r2SCAN gives an In atom (bonded to 6 O; 3.33 Å from the defect) at an O vacancy holding one H (charge +1; as H on metal; the missing O was bonded to 1 In and 3 Zn; nearest metals Zn at 1.9 Å, Zn at 2.3 Å, In at 2.6 Å, Zn at 2.9 Å and Ga at 3.2 Å) in amorphous InGaZnO4 (cooled at 270 K/ps) (remark: such values missed their lab check, which had only other elements; a learned potential made the glass; includes a lasting rearrangement of the glass) a quadrupole coupling constant C_Q of ¹¹⁵In of 277 MHz and an asymmetry parameter of the nuclear quadrupole interaction of 0.33.